crystal; symmetry; theory; least direct gap by G0W0 from r2SCAN [eV]; excess of the least direct gap over the band gap by G0W0 from r2SCAN [eV]
Cs3InO3; P2_1/c; G0W0@r2SCAN; 4.26; 0.00
Sr3MoN4; Pbca; G0W0@r2SCAN; 3.61; 0.00